Simulation summary

r²SCAN gives Nb₄NiCu₃ in #25 a N(E) within ~0.4 eV of E_F of 0.651 states/eV per atom.